Calculated properties

Sr<sub>3</sub>Ag<sub>2</sub>Sn<sub>7</sub> (space group P2/m, monoclinic) by DFT-r2SCAN → formation energy -0.41 eV per atom
RbThSe<sub>2</sub>Cl (space group P2<sub>1</sub>/m, monoclinic) by r2SCAN+rVV10 → formation energy -2.07 eV per atom
YPd<sub>2</sub>GeSi (space group I4mm, tetragonal) by DFT-r2SCAN → formation energy -0.91 eV per atom
NpSn<sub>2</sub>Cl<sub>8</sub> (space group C2/m, monoclinic) by r2SCAN+rVV10 → formation energy -1.63 eV per atom
Ca<sub>8</sub>ZnGa<sub>2</sub> (space group C2/m, monoclinic) by DFT-r2SCAN → formation energy -0.27 eV per atom
RbIn2UBr8 (space group P2/m, no. 10) by r2SCAN+rVV10 → formation energy -1.26 eV per atom
MgTaNbO<sub>6</sub> (space group P-31c, trigonal) by DFT-r2SCAN → formation energy -2.97 eV per atom
K<sub>3</sub>AgCd<sub>2</sub>F<sub>9</sub> (space group P-3m1, trigonal) by DFT-r2SCAN → formation energy -2.44 eV per atom
CuCoMn4S8 (space group F-43m) by DFT-r2SCAN → formation energy -0.81 eV per atom
ZnAmCl<sub>4</sub> (space group I4<sub>1</sub>/a, tetragonal) by r2SCAN+rVV10 → formation energy -2.01 eV per atom
Sc3In7 (space group C2/m) by DFT-r2SCAN → formation energy -0.43 eV per atom
Zr<sub>2</sub>TiNiIr<sub>2</sub>Al<sub>3</sub> (space group Amm2, orthorhombic) by DFT-r2SCAN → formation energy -0.86 eV per atom
Mg<sub>3</sub>Cu<sub>2</sub>Zn (space group P4/mmm, tetragonal) by DFT-r2SCAN → formation energy -0.07 eV per atom
La5AuAl19 (space group I4mm) by DFT-r2SCAN → formation energy -0.45 eV per atom
orthorhombic LuFeO<sub>3</sub> (space group Pnma, orthorhombic) by r2SCAN+U → formation energy -2.84 eV per atom
NpBe<sub>13</sub> (space group Fm-3c, cubic) by DFT-r2SCAN → formation energy -0.15 eV per atom
K<sub>2</sub>(HF)<sub>4</sub>(HF<sub>2</sub>)F (space group P2<sub>1</sub>/c, monoclinic) by DFT-r2SCAN → formation energy -2.14 eV per atom
Pr<sub>5</sub>B<sub>2</sub>C<sub>5</sub> (space group P4/ncc, tetragonal) by DFT-r2SCAN → formation energy -0.37 eV per atom
Cs<sub>2</sub>KInI<sub>4</sub> (space group P2/m, monoclinic) by r2SCAN+rVV10 → formation energy -1.41 eV per atom
ZrTi<sub>2</sub>NiPd<sub>3</sub>As<sub>4</sub> (space group Pm, monoclinic) by DFT-r2SCAN → formation energy -0.79 eV per atom
Ti10In3Sb3 (space group P-62m) by DFT-r2SCAN → formation energy -0.37 eV per atom
Ba<sub>2</sub>AgPuO<sub>6</sub> (space group I4/m, tetragonal) by r2SCAN+U → formation energy -2.49 eV per atom
Cs<sub>3</sub>PdCl<sub>5</sub> (space group P4/mbm, tetragonal) by r2SCAN+rVV10 → formation energy -1.83 eV per atom
Pd4AuBi (space group C2/m) by DFT-r2SCAN → formation energy -0.18 eV per atom
Ru<sub>5</sub>Rh<sub>4</sub> (space group I4/mmm, tetragonal) by DFT-r2SCAN → formation energy 0.03 eV per atom
FePt2Cu (space group P4/mmm) by DFT-r2SCAN → formation energy -0.31 eV per atom
Mn<sub>4</sub>Ni<sub>8</sub>Ga<sub>3</sub>Ge (space group R-3m, rhombohedral) by DFT-r2SCAN → formation energy -0.36 eV per atom
Sn3SeS2 (space group Immm) by r2SCAN+rVV10 → formation energy -0.43 eV per atom
Rb<sub>2</sub>HgNpBr<sub>6</sub> (space group R-3, rhombohedral) by r2SCAN+rVV10 → formation energy -1.60 eV per atom
C13H10N2O2 (space group P-1) by r2SCAN+rVV10 → formation energy -0.12 eV per atom
Ba<sub>6</sub>NiAu<sub>2</sub> (space group Pnnm, orthorhombic) by DFT-r2SCAN → formation energy -0.35 eV per atom
YbCoO3 (space group Pnma) by r2SCAN+U → formation energy -2.37 eV per atom